| formula | symmetry | case | theory | strain along the (0001) plane normal [%] |
|---|---|---|---|---|
| BiRu2AsO6 | R3 | +0.5% biaxial strain in the (0001) plane | DFT-PBEsol | -0.607 |
| W2MoO9 | P-3m1 | +1.2% biaxial strain in the (0001) plane | DFT-PBE | -1.378 |
| ReMo3S6Se2 | #156 | (0001) plane strained biaxially by +4.5% | PBE+D3(BJ) | -2.323 |
| NbTaS2Se2 | P3m1 | +3% biaxial strain in the (0001) plane | PBE+D3(BJ) | -1.693 |
| In$_5$AlN$_6$ | P3m1, trigonal | +1.5% equibiaxial strain in (0001) | DFT-PBE | -1.041 |
| Pt4GeV | P-6m2 | -2.4% biaxial strain in the (0001) plane | DFT-r2SCAN | 2.716 |
| HfVS$_4$ | P$\bar{3}$m1, trigonal | +2% equibiaxial strain in (0001) | PBE+D3(BJ) | -1.061 |
| SbFeO$_3$ | R3c, rhombohedral | -0.5% equibiaxial strain in (0001) | DFT-PBEsol | 0.183 |